Simulation summary

HfNb2Te2 (I4/mmm) was studied in r2SCAN+rVV10, where its Fermi-level density of states g(E_F) in the presence of SOC equals 0.59 per eV per atom.

Within r2SCAN with HSE06 band edges, Pb on Bi's site in Bi6MgO8(SO4)2 (C2) (site 4c at 0.15 0.51 0.65) (remark: further charges may be stable) is found to have a (−/0) charge transition level above the VBM of 0.96 eV and a (−/0) charge transition level below the CBM of 3.34 eV.

Ca3N2 (Ia-3) was studied in DFT-r2SCAN, where its hull distance equals 0.0 meV per atom, its E_coh per atom equals 4.12 eV per atom and its density ρ equals 2.66 g/cm3. Experiment gives it a density of 2.63 g/cm³ (given as specific gravity).

Within DFT-r2SCAN, Y6PtSe5 (131) (No. 12) (Y6PtSe5-terminated, with Y6PtSe5 beneath) is found to have a shift of the outer Pt atoms toward the vacuum, relative to the slab midplane of -0.08 angstrom.